DFT results

Formula  Space group  System  Theory  Remark  Highest-frequency Γ mode without LO–TO splitting [cm-1]
ordered In2S0.5Se1.5Te  R3m  -  rVV10  without LO-TO splitting  221
BiZr2NaTe2  R-3m  -  PBEsol  without LO-TO splitting  196
CuPtAg  P4/nmm  -  r2SCAN  without LO-TO splitting  235
CuPS3  P42/mnm  +3.6% uniaxial deformation along [001]  r2SCAN+D4  without LO-TO splitting  568
cubic Al3Ti  -  +3% shear deformation between [110] and [001]  HSEsol  without LO-TO splitting  371
Ni2IrNb3  P4/mmm  in the Nb3IrPt2 lattice  PBEsol  without LO-TO splitting  180
In2BaS2Se2  Cccm  -  PBEsol  without LO-TO splitting  328
Ba2Sc2AsP  Imma  -  PET-OMAD-S (machine-learned potential)  without LO-TO splitting  303